Relaxed structures from a DFT study of Ga on As's site near the interface of HfO2 on GaAs(110)

They can include metastable forms and reference structures, such as a clean host or a free molecule. Learned potentials proposed many of the starting structures, and made any amorphous part.

A periodic cell (As95Ga97H8Hf78O156, charge -2), relaxed in HSE06:
434
Lattice="11.3358 12.0234 0 -11.3358 12.0234 0 -0.0142 0.5917 27.5038" pbc="T T T"
As -4.309 12.121 0.02
Ga -3.164 14.287 0.101
Ga 8.193 14.306 0.072
As 6.875 16.402 0.248
As -10.085 12.116 0.309
As -4.476 16.39 0.268
As 1.304 4.016 0.4
As 1.259 12.125 0.355
Ga -8.516 14.062 0.435
Ga 2.83 14.067 0.449
As 1.335 16.067 0.439
Ga -8.657 10.147 0.548
Ga -2.649 10.357 0.471
Ga 8.701 10.371 0.465
Ga -2.832 6.145 0.604
As -4.009 8.298 0.641
As 7.331 8.316 0.65
Ga 2.657 10.137 0.602
Ga -2.852 18.174 0.617
As 1.302 8.045 0.742
As 1.304 20.103 0.711
Ga 2.629 5.979 0.781
Ga 2.64 18.058 0.78
As -1.539 2.17 2.175
Ga -5.495 12.208 2.219
Ga 5.846 12.21 2.196
As -1.543 14.197 2.192
Ga 0.006 0.222 2.397
Ga -0.034 4.073 2.437
As -7.03 10.238 2.372
As 4.308 10.241 2.391
Ga -0.005 12.249 2.424
As -7.052 14.138 2.422
As 4.298 14.143 2.423
Ga -5.686 16.191 2.407
Ga 5.658 16.199 2.393
As 4.306 6.2 2.497
Ga -5.638 8.236 2.5
Ga 5.689 8.233 2.499
Ga -0.041 16.105 2.451
As 4.314 18.23 2.504
As -1.399 6.124 2.552
As -1.393 10.238 2.557
As -1.399 18.159 2.553
As -1.387 22.266 2.552
Ga -0.099 8.185 2.704
Ga -0.085 20.219 2.684
As 7.07 12.194 4.35
Ga -2.835 14.182 4.306
Ga 8.508 14.18 4.293
As 1.444 4.153 4.398
Ga -8.482 10.239 4.399
Ga 2.849 10.242 4.408
As -9.92 12.237 4.424
As -4.274 12.197 4.376
As 1.41 12.239 4.444
Ga -8.432 14.185 4.447
Ga 2.902 14.185 4.444
As -4.274 16.173 4.42
As 1.444 16.177 4.407
As 7.064 16.17 4.412
Ga -2.877 6.152 4.499
Ga 2.835 6.187 4.474
As -4.246 8.195 4.502
As 7.092 8.193 4.492
Ga -2.855 10.222 4.512
Ga 8.486 10.217 4.504
Ga -2.873 18.175 4.504
Ga 2.842 18.207 4.483
As 1.447 8.212 4.56
As 1.453 20.231 4.551
As -1.424 2.183 6.332
As -1.436 14.208 6.347
Ga 0.012 4.177 6.394
As -7.107 10.212 6.434
As 4.23 10.213 6.433
Ga -5.67 12.202 6.402
Ga 5.671 12.198 6.369
Ga -5.678 16.193 6.443
Ga 0.008 16.196 6.4
Ga 5.664 16.191 6.44
Ga 0.01 0.19 6.455
As -1.42 6.183 6.463
As 4.251 6.186 6.471
Ga -5.689 8.207 6.479
Ga -0.011 8.201 6.534
Ga 5.647 8.204 6.464
As -1.421 10.208 6.503
Ga -0.005 12.217 6.468
As -7.09 14.195 6.484
As 4.251 14.192 6.477
As -1.417 18.203 6.47
As 4.256 18.204 6.487
Ga 0.002 20.214 6.53
As -1.404 22.225 6.487
As 1.432 4.192 8.382
Ga 2.803 10.224 8.447
As -4.274 12.197 8.416
As 7.097 12.189 8.359
Ga -2.861 14.207 8.36
Ga 8.501 14.208 8.353
As 1.428 16.21 8.392
As 7.07 16.205 8.446
Ga -2.862 6.199 8.454
Ga 2.833 6.199 8.48
As -4.277 8.213 8.478
As 1.41 8.198 8.517
As 7.072 8.208 8.452
Ga -8.517 10.215 8.464
Ga -2.84 10.207 8.514
Ga 8.524 10.188 8.499
As -9.944 12.209 8.491
As 1.372 12.216 8.508
Ga -8.502 14.195 8.503
Ga 2.821 14.192 8.479
As -4.28 16.208 8.451
Ga -2.856 18.208 8.464
Ga 2.846 18.21 8.507
As 1.428 20.207 8.514
As -1.367 2.208 10.319
Ga 5.659 12.198 10.339
Ga 0.028 4.226 10.367
As -1.446 6.193 10.441
Ga 5.618 8.242 10.427
Ga -5.714 12.21 10.417
As -1.434 14.239 10.356
Ga -5.744 16.189 10.447
Ga 0.013 16.221 10.371
Ga 5.619 16.203 10.448
As 4.234 6.217 10.487
Ga -5.717 8.249 10.475
Ga -0.016 8.18 10.522
As -7.175 10.222 10.502
As -1.41 10.194 10.531
As 4.175 10.232 10.461
As -7.16 14.192 10.542
As 4.22 14.187 10.487
As -1.445 18.199 10.461
As 4.242 18.232 10.532
Ga 0.023 20.159 10.528
As -1.362 22.185 10.503
Ga -0.035 12.23 10.559
Ga 0.013 24.225 10.552
As 7.275 12.195 12.193
As 1.477 4.178 12.316
As -4.181 12.188 12.344
Ga -2.958 14.296 12.261
Ga 8.512 14.299 12.252
As 1.468 16.196 12.334
Ga -2.97 6.231 12.363
As 6.999 8.244 12.416
As 7.033 16.213 12.439
Ga -2.992 18.24 12.378
As -4.342 8.232 12.479
As 1.39 8.159 12.54
Ga 8.554 10.121 12.498
Ga -8.635 10.205 12.548
Ga -2.827 10.152 12.544
Ga 2.698 10.234 12.478
As -4.392 16.252 12.483
Ga 2.877 6.186 12.561
As -9.971 12.253 12.622
As 1.324 12.255 12.642
Ga 2.873 14.169 12.581
Ga 2.926 18.156 12.648
As 1.414 20.127 12.567
Ga -8.396 14.204 12.765
Ga 5.659 12.129 13.91
Ga -5.811 12.225 14.113
Ga -0.095 16.491 14.148
As -1.301 2.319 14.204
Ga -0.02 4.506 14.161
As -1.393 14.349 14.177
As -1.674 6.257 14.409
Ga 5.608 8.293 14.448
As 4.137 10.271 14.373
Ga -6.069 16.122 14.379
Ga -0.204 20.168 14.411
Ga -5.741 8.231 14.524
Ga -0.129 8.187 14.469
As -7.223 10.178 14.457
Ga 5.666 16.155 14.504
As -1.742 18.238 14.452
Ga 11.171 12.2 14.613
As 4.312 14.086 14.555
As 4.158 6.323 14.664
As -1.537 10.205 14.703
Ga -0.225 12.254 14.656
As 4.266 18.168 14.741
As -1.544 22.21 14.683
Ga -7.308 14.12 14.984
H -2.432 14.433 15.27
H 8.961 14.398 15.268
O 1.07 5.086 15.498
O 1.082 16.935 15.459
H 6.626 8.429 15.624
O 6.475 11.692 15.555
H -4.777 8.366 15.749
O -4.941 11.424 15.721
O 7.002 16.102 15.952
O 0.495 8.01 16.326
O 0.428 19.986 16.3
O 0.114 0.629 16.517
O 0.108 12.78 16.512
Hf 4.347 11.916 16.609
O -4.773 16.655 16.639
Hf -3.006 5.528 16.687
Hf -6.926 11.859 16.698
Hf 1.779 6.249 16.792
Hf 1.548 18.188 16.793
Hf -3.103 17.844 16.9
O -2.673 8.01 17.201
O -2.367 15.897 17.231
O -2.569 19.943 17.21
O -2.219 3.773 17.267
Hf -1.033 9.102 17.325
Hf 7.239 11.611 17.333
Hf -3.94 11.707 17.347
Hf -0.995 21.117 17.307
O 3.118 4.764 17.416
O -8.656 10.606 17.419
O -5.386 13.221 17.435
O 5.824 13.204 17.445
O -4.78 6.257 17.45
O 2.79 10.731 17.512
O 3.053 13.204 17.465
O -2.767 13.409 17.536
Hf -0.973 2.187 17.637
O 8.464 13.32 17.586
Hf 6.901 14.85 17.61
O 3.2 19.41 17.608
O 5.388 10.524 17.707
Hf -0.922 14.422 17.662
Hf -4.327 14.908 17.69
O 2.884 16.88 17.684
O -4.778 18.887 17.714
Hf 4.932 5.648 17.783
O 3.605 7.377 17.817
O -8.167 12.946 17.85
O 8.954 10.607 17.86
O -2.232 10.724 17.9
O 5.077 15.785 17.866
Hf 4.639 17.907 17.975
O -5.949 10.514 18.099
Hf -10.063 12.077 18.128
Hf 1.292 12.158 18.07
O 0.222 17.561 18.063
O 1.082 2.326 18.211
O 0.588 5.616 18.199
O 1.066 14.492 18.233
Hf -8.18 14.934 18.294
Hf 3.186 15.008 18.409
O -6.2 15.626 18.423
Hf -7.804 9.181 18.476
Hf 3.839 9.297 18.532
O -2.518 5.968 18.622
O 0.222 10.34 18.628
O 0.141 22.317 18.653
Hf -3.859 7.592 18.84
O -2.636 18.024 18.838
O -0.729 7.931 19.029
O 10.703 12.808 19.088
O -0.565 12.935 19.101
Hf -3.642 19.882 19.089
O -0.833 19.961 19.104
O -6.066 7.82 19.178
O 7.149 11.753 19.441
O -4.043 11.86 19.435
O -0.895 3.378 19.636
Hf -0.722 5.932 19.579
O 5.669 8.517 19.595
O 7.174 15.231 19.633
Hf 9.19 11.564 19.734
Hf -2.028 11.699 19.749
O -4.048 15.163 19.678
O -0.928 15.493 19.667
Hf -0.775 17.935 19.678
O -3.728 9.31 19.837
O 2.275 3.799 19.929
O 2.235 9.011 19.888
O -6.223 17.544 19.879
O 2.092 20.872 19.871
O 1.923 12.715 19.992
O 4.918 17.281 19.961
Hf -5.323 10.461 20.135
O -9.528 12.605 20.095
O -7.075 14.073 20.128
O 4.356 14.162 20.054
O 2.237 15.762 20.069
O 8.096 9.538 20.22
O -7.45 10.41 20.197
Hf 0.248 9.071 20.333
O 4.117 10.524 20.259
Hf 0.76 2.401 20.432
Hf 0.142 21.119 20.42
Hf 0.704 14.405 20.477
O -4.04 6.809 20.729
Hf 6.248 10.433 20.674
Hf -5.859 15.55 20.678
Hf -2.534 3.376 20.9
O -3.956 19.012 20.891
O 0.7 6.478 21.001
O -1.091 10.508 21.045
O 8.882 13.235 20.998
O -2.338 13.314 21.02
Hf -2.531 15.427 21.021
Hf 5.543 15.498 20.953
O 0.687 18.42 21.042
O -1.883 5.269 21.155
Hf -6.037 6.879 21.166
Hf 5.362 7.016 21.216
Hf -7.855 12.519 21.203
Hf 3.518 12.58 21.228
O -1.042 22.665 21.17
O -1.879 17.311 21.286
Hf 2.303 5.217 21.474
O 3.383 7.116 21.471
O -5.864 11.906 21.476
O 3.33 19.061 21.479
Hf 2.281 17.178 21.57
O -1.304 7.99 21.701
O 5.449 12.071 21.653
O -1.27 20.048 21.722
O -6.059 8.9 21.754
Hf 3.114 9.212 21.795
Hf 3.097 21.16 21.772
O 5.259 8.982 22.039
O 0.118 1.352 22.087
O 0.987 3.709 22.055
O 0.107 13.312 22.131
O 0.889 15.711 22.126
O -7.222 16.289 22.057
O -4.111 16.405 22.088
O 7.246 16.379 22.061
O 1.142 8.93 22.247
O 4.105 16.269 22.225
O 1.142 20.922 22.273
O 7.579 10.931 22.408
Hf -3.097 6.318 22.491
O -3.341 11.228 22.477
O -5.373 14.323 22.545
O -8.254 11.026 22.635
O 3.048 11.093 22.623
O -8.473 13.83 22.565
O 2.882 13.869 22.584
Hf -3.146 18.295 22.616
Hf -2.043 9.622 22.746
O 5.952 14.353 22.686
Hf -2.137 21.627 22.727
O -2.012 3.003 22.829
Hf 9.655 12.925 22.893
O -2.023 15.009 22.933
Hf -1.762 12.861 22.975
O -5.424 6.556 23.089
Hf 0.21 7.244 23.051
O -5.426 18.606 23.144
Hf 0.191 19.258 23.09
O -3.586 8.369 23.215
Hf -4.999 12.287 23.241
O 1.778 5.895 23.308
Hf 6.287 12.295 23.433
O 1.762 17.902 23.381
O -3.575 20.339 23.41
O -1.319 6.026 23.574
Hf 0.983 2.407 23.72
O -1.357 18.084 23.671
Hf -5.521 8.679 23.816
O -1.088 11.117 23.815
Hf 0.928 14.411 23.753
Hf -7.1 15.068 23.767
O -1.306 23.177 23.832
O -7.758 8.754 23.912
Hf 4.211 15.056 23.939
Hf 5.845 8.703 23.995
O 3.527 8.899 24.011
Hf -3.782 15.233 23.991
Hf 7.593 15.256 23.955
O 7.92 13.221 24.076
O -1.078 8.568 24.201
O -5.733 10.637 24.181
O -3.477 13.234 24.154
O -1.068 20.638 24.185
O -3.506 5.362 24.413
O 5.579 10.65 24.399
O -6.667 13.026 24.391
O 4.602 13.003 24.493
O -3.552 17.355 24.501
O -0.588 1.451 24.614
O 3.994 5.096 24.594
Hf 3.452 11.379 24.598
Hf -7.845 11.468 24.555
O -9.588 12.447 24.692
O 1.755 12.443 24.73
O -0.622 13.453 24.68
O 4.007 17.095 24.748
O 2.489 3.223 24.771
O 2.422 15.256 24.819
O 0.215 4.217 24.857
O -5.485 15.576 24.937
O 0.178 16.254 24.928
O 5.921 15.6 24.967
Hf -5.562 17.717 25.133
Hf 5.827 17.745 25.11
Hf 2.059 5.248 25.213
O 0.913 7.256 25.155
O 0.898 19.306 25.171
Hf -1.495 5.09 25.338
Hf 2.038 17.277 25.283
O 0.968 21.892 25.348
O 0.977 9.84 25.391
Hf 0.021 11.674 25.444
Hf -1.53 17.095 25.409
Hf -0.009 23.697 25.398
O -5.575 7.659 25.48
O 5.647 7.61 25.591
Hf 2.572 20.58 25.633
Hf 2.567 8.526 25.714
O -2.525 3.414 25.766
O -2.557 15.412 25.815
Hf -0.584 8.568 26.092
Hf -0.595 20.598 26.08
O -7.885 10.329 26.276
O 3.127 6.713 26.411
O 3.424 10.312 26.363
O 3.13 18.818 26.415
O -1.587 6.763 26.555
O -1.324 10.412 26.615
O -1.598 18.806 26.582
O -1.316 22.453 26.608
H -7.469 14.622 26.793
H 3.87 14.635 26.793
H -4.92 8.83 26.946
H 6.411 8.86 26.964
As 7.033 12.726 27.496
